Calculated properties

formula  space group  system  theory  remark  result  expt.
SrAgAuAl3  P63/mmc  -  r²SCAN  -  D$_{calc}$ 6.556 g cm⁻³; ⟨d$_{NN}$⟩ 2.811 Å; cell parameter a 5.627 Å; unit-cell edge length c 8.747 Å; mean nearest-neighbour (NN) distance of silver for a coordination number of 6 2.724 Å; mean nearest-neighbour (NN) distance of gold for a coordination number of 6 2.724 Å  -
hexagonal nickel germanide (Ni$_2$Ge)  P6$_3$/mmc  -1% biaxial strain parallel to (0001)  PET-OMat-S (machine-learned potential)  -  lowest zone-centre optic mode frequency (negative when imaginary) 99.05 cm^-1  -
monoclinic NbS$_2$Cl$_2$  C2/m  -  r2SCAN+D3(BJ)  -  average distance from the S site to the atoms in its nearest-neighbour shell 2.008 Å  -
tetragonal Mg-Ir-Ga compound MgIrGa  I4mm  +1% biaxial strain parallel to (001)  HSE06  -  cell volume per atom 15.2 Å3/atom  -
MgZnK2F6  Fm-3m  on the lattice of MgZnTl2F6  r²SCAN  -  ⟨d$_{NN}$⟩ 2.208 Å; average K-site bond length (12 nearest neighbors) 2.899 Å  -
orthorhombic Sr-Zn compound SrZn  Cmcm  -  PBEsol  -  electron-phonon coupling strength λ 0.535; average distance an electron travels between collisions at 300 K 4.944 nm  -
tetragonal CoNiTe$_2$O$_2$  P4mm  +2.4% (001) biaxial strain, out-of-plane dimension fixed  PBEsol+SOC  -  calculated energy gap 0.00 eV  -
monoclinic TiMo$_2$CN$_2$  Cm  -  PBEsol+DMFT  -  highest long-lived on-site d-electron moment in the paramagnetic (PM) phase 0.074 μB; largest instantaneous d-shell moment m$_{inst}$ 1.678 μB; QP mass enhancement 1.098  -
ilmenite NiTiO$_3$  R-3  -1.5% [0001] uniaxial strain  HSE06  not the ground state  calculated energy gap 4.07 eV  -
rhombohedral magnesium molybdenum chloride (MgMoCl$_6$)  R-3  -  HSE06  -  cell volume per atom 23.4 Å3/atom  -
orthorhombic indium aluminum phosphide (InAl$_2$P$_3$)  Imm2  -  WC  -  calculated energy gap 1.43 eV  -
TaNi6Cd  P4/mmm  -  r²SCAN  -  electron-phonon resistivity at 300 K 18.7 μΩ·cm  -
GaSbTa2O8  P2  -  PBEsol  doubtful: the cell and its end members may not have kept one structure  formation energy referenced to the Pnc2 phases of SbTaO$_4$ and GaTaO$_4$ 29.28 meV per atom  -
Rb2AcYSe4  P2/m  -  SevenNet-l3i5 (machine-learned potential)  -  G$_H$ 16.36 GPa; VRH Young's modulus 41.31 GPa; Poisson's ratio (Voigt–Reuss–Hill average) 0.262; aggregate compressional wave velocity V$_P$ 3.232 km/s; transverse sound velocity v$_t$ of the polycrystalline aggregate 1.835 km/s; Debye temperature from elastic wave velocities 186.9 K  -
tetragonal magnesium tin oxide (MgSnO$_2$)  I4mm  -  PBEsol  -  direction-averaged optical dielectric constant 4.336; orientationally averaged refractive index in the long-wavelength limit 2.082; birefringence (n$_e$ − n$_o$) 0.001  -
zincblende CdSe  -  -  LDA  -  calculated smallest valence-to-conduction band gap at the same k-point 0.267 eV  band gap = 1.67 eV (zincblende)
monoclinic CaP$_2$N$_4$  Cc  -  PET-OMat-S (machine-learned potential)  -  cell volume per atom 12.0 Å3/atom  -
MoPt2-type VPt$_2$  Immm  +2% (001) biaxial strain, out-of-plane dimension fixed  r²SCAN  -  ⟨d$_{NN}$⟩ 2.714 Å; minimum first-shell distance around Pt 2.702 Å; maximum distance from Pt to its first-shell neighbors 2.834 Å  -
cubic Zr-Nb-Mo-Cu compound ZrNbMoCu  F-43m  at the lattice parameters of ZrNbMoIr  PBEsol  -  D(E) averaged from about 0.2 eV below to about 0.2 eV above E$_F$ 0.876 states/eV per atom; ⟨v$_F$⟩ 3.775 10⁵ m/s; ħω_p (directional average) 4.701 eV; (ρλ)_avg over directions 9.596 10⁻¹⁶ Ω m²  -
rhombohedral gadolinium scandium oxide (GdScO$_2$)  R-3m  at p = 12 GPa  optB86b-vdW+U  -  magnetization M 1.75 Bohr magnetons per atom  -
tetragonal Au-Ag-In-Sn compound Au$_2$AgIn$_2$Sn  P-4m2  -0.75% biaxial strain parallel to (001)  PBEsol  -  lowest zone-centre optic mode frequency (negative when imaginary) 39.90 cm^-1  -
Ti6PdSb2  P-62m  -  PBEsol  -  lowest zone-centre optic mode frequency (negative when imaginary) 103.9 cm^-1; phonon-limited basal-plane resistivity at 300 K 190.0 μΩ·cm; c-axis resistivity due to electron-phonon scattering at 300 K 25.65 μΩ·cm; electron-phonon coupling strength λ 0.413; average distance an electron travels between collisions at 300 K 2.908 nm  -
ScTi2InC  P4/mmm  -  SCAN  -  calculated energy gap 0.00 eV  -
rhombohedral sodium copper rhodium chloride (Na$_2$CuRhCl$_6$)  R3  -  PET-OMat-S+D3(BJ) (machine-learned potential)  doubtful: it relaxed to a cell whose proportions differ from the given one's by over 8%  G$_H$ 9.44 GPa; VRH Young's modulus 25.20 GPa; elastic stiffness coefficient c$_{11}$ 54.17 GPa; elastic stiffness coefficient c$_{12}$ 32.89 GPa; elastic stiffness coefficient c$_{13}$ 15.86 GPa; elastic stiffness coefficient c$_{33}$ 23.76 GPa  -
tetragonal ZrGeO$_4$  I4$_1$/amd  +0.5% biaxial strain parallel to (001)  PET-MAD-S 1.6 (machine-learned potential)  -  E$_{strain}$ 0.636 meV per atom; direction-averaged in-plane stress σ$_{ip}$ (positive for tension) 1.711 GPa  -
orthorhombic ordered Al$_{0.4}$In$_{0.6}$N  Imm2  -  PBEsol  -  bulk modulus K 159 GPa  -
Si3C  P3m1  at 3 GPa  LDA  -  D(E) averaged from about 0.4 eV below to about 0.4 eV above E$_F$ 0.195 states/eV per atom  -
rhombohedral ordered Cd$_{0.2}$Hg$_{0.4}$Zn$_{0.4}$Se  R3m  +2.4% biaxial strain parallel to (0001)  HSE06  -  calculated smallest valence-to-conduction band gap at the same k-point 0.793 eV  -
CaAuCuGe2  I-4m2  -  r2SCAN+rVV10  -  E$_{form}$ -0.43 eV atom⁻¹  -
trigonal ordered HfTa$_{0.5}$Nb$_{0.5}$N$_2$  P3m1  -  MACE-MPA-0 (machine-learned potential)  -  cell volume per atom 11.2 Å3/atom  -
triclinic KSnSe$_2$S  P-1  -  r²SCAN  -  cell volume per atom 30.8 Å3/atom  -
rhombohedral In$_4$NPAs$_2$  R3m  +2% [1-100] uniaxial strain  SevenNet-0 (machine-learned potential)  -  lowest zone-centre optic mode frequency (negative when imaginary) 24.77 cm^-1  -